Computed values

## low-density a-InGaZnO4 (ρ = 5.24 g/cm³), O atom (bonded to 2 In and 2 Zn; 3.17 Å from the defect) at an O vacancy holding one H (charge -1; as H on metal; the missing O was bonded to 2 Ga and 1 Zn; nearest metals Ga at 1.4 Å, Ga at 1.4 Å, Zn at 1.9 Å, Ga at 3.8 Å and In at 3.8 Å)
LAK on r2SCAN geometries results
remark: such values missed their lab check; a learned potential made the glass; metals trap two of the electrons, and in HSE06 such forms are almost never as stable as charge +1
¹⁷O quadrupole coupling C_Q (eQV_zz/h): 2.24 MHz

## a-In–Ga–Zn–O with cation ratio In:Ga:Zn = 2:1:2, O atom (bonded to 2 In, 1 Ga and 1 Zn at 2.01 to 2.26 Å), quenched, defect-free, sample ID 4
r2SCAN with semicore states results
remark: such values missed their lab check; a learned potential made the glass
¹⁷O quadrupole coupling C_Q (eQV_zz/h): 2.39 MHz

## a-In–Ga–Zn–O with cation ratio In:Ga:Zn = 4:2:3, O atom (bonded to 1 In and 2 Zn; to 2 In and 2 Zn without the defect; 2.80 Å from the defect) at an O vacancy holding one H (charge -1; as H on metal; the missing O was bonded to 1 In, 1 Ga and 1 Zn; nearest metals Zn at 1.8 Å, In at 1.8 Å, In at 2.8 Å, In at 2.9 Å and Ga at 3.1 Å)
HSE06 on r2SCAN geometries results
remark: such values missed their lab check; a learned potential made the glass; metals trap two of the electrons, and in HSE06 such forms are almost never as stable as charge +1
¹⁷O quadrupole coupling C_Q (eQV_zz/h): -2.52 MHz